DFT results

## Ca3HgF8 [Pm-3m]
PBEsol results
incompressibility: 90 GPa

## ordered AlP0.6As0.4 [R3m, no. 160]
PBEsol results
polycrystalline shear wave velocity: 3.839 km/s
Θ_D (elastic): 458.1 K

## TiIrPtAu [Pmmm, no. 47]
HSE06 results
remark: without LO-TO splitting
top zone-centre optical mode: 199 cm-1

## Y2Ir2Cu [Immm]
PBEsol results
Θ_D (elastic): 248.2 K

## Cd4SnGeO8 [C2/m, no. 12]
HSE06 results
formation enthalpy: -1.33 eV atom⁻¹

## Y2CoCuC [P4/mmm, no. 123]
optB88-vdW results
atomic volume: 17.5 Å^3/atom

## RhPt4Al5 [P4/mmm, no. 123], on the lattice of RhNi4Al5
PBEsol+DMFT results
largest lasting magnetic moment of any d shell in the paramagnetic regime: 0.070 Bohr magnetons
maximum instantaneous local moment of a d shell: 1.048 Bohr magnetons
mass enhancement m*/m: 1.025

## Ta2VC2Si [I4mm, no. 107]
PBEsol results
formation enthalpy: -0.29 eV atom⁻¹